First-principles data

a-HfO₂ with 6.7 F/nm², reaction Ru(EtCp)2 → Ru(EtCp)* + EtCp* (Ru(EtCp)2 = bis(ethylcyclopentadienyl)ruthenium) at a full inhibitor layer of aniline (bound by aniline → aniline*; 3.3 per nm²), 1.19 nm² cell | optB88-vdW//r²SCAN+rVV10 (remark: not checked against measurements; from a constrained structure, not a true saddle; one patch of a glass that a learned potential made; the slab has a lower form) | transition-state energy relative to the separated reactants: 3.44 eV | activation barrier from the adsorbed state: 4.52 eV
clean Ru(0001) surface, reaction Rh(acac)3 → C15H20O6Rh* + H* (by C-H scission; Rh(acac)3 = tris(acetylacetonato)rhodium) at a full inhibitor layer of aniline (bound by aniline → C6H6N* + ½ H2; 1.9 per nm²), less one molecule per cell,, 1.57 nm² cell | optB88-vdW//r²SCAN+rVV10 (remark: not checked against measurements) | transition-state energy relative to the separated reactants: -1.08 eV | activation barrier from the adsorbed state: 0.38 eV | ΔE‡ shift of the TS level by the inhibitor (inhibited − uninhibited, best site on each): 1.42 eV | ΔEr for forming the adsorbed products from the non-interacting reactants: -1.62 eV
W(110), with half a layer of O in threefold hollows (2×1), reaction Ru(tmm)(CO)3 → Ru(tmm)(CO)2* + CO* (Ru(tmm)(CO)3 = tricarbonyl(trimethylenemethane)ruthenium) at a full inhibitor layer of (dimethylamino)trimethylsilane (bound by SiMe3(NMe2) → SiC3H9* + C2H6N*; 1.2 per nm²), less one molecule per cell,, 1.70 nm² cell | r²SCAN+rVV10 (remark: not checked against measurements; from a constrained structure, not a true saddle; other bonds change too; the top may be a constrained point on the way into the layer) | transition-state energy relative to the separated reactants: -0.41 eV | ΔE‡ shift of the TS level by the inhibitor (inhibited − uninhibited, best site on each): 0.50 eV
clean Cu(111) surface, reaction [C7H7N]H* + Ru(EtCp)2 → [C7H7N]Ru(EtCp)* + EtCpH (Ru(EtCp)2 = bis(ethylcyclopentadienyl)ruthenium) at a full inhibitor layer of p-toluidine (bound by toluidine → C7H8N* + ½ H2; 4.0 per nm²), less one molecule per cell,, 1.48 nm² cell | optB88-vdW//r²SCAN+rVV10 (remark: not checked against measurements; a lower path may exist; a spectator ligand has slipped on or left its metal) | transition-state energy relative to the separated reactants: 1.34 eV | activation barrier from the adsorbed state: 2.36 eV